Calculated properties

At the TASK level, an O-vacancy defect near the Al$_{2}$O$_{3}$–In$_{0.5}$Ga$_{0.5}$As(001) (cation-terminated) interface (0.8 Å into the amorphous Al2O3 from interface 2, the lower cation-terminated (001) face of In0.5Ga0.5As against Al2O3, at a site bonded to 1 Al + 1 Ga + 1 In) (remark: one site in one model; one charge is only metastable; includes a wider rearrangement of the stack; the same calculation in HSE06 missed its lab check) shows a transition level above valence band of In0.5Ga0.5As (+1/0) of -0.50 eV, a transition level above valence band of In0.5Ga0.5As (0/-2) of 0.87 eV and a transition level above valence band of In0.5Ga0.5As (-1/-2) of 0.93 eV.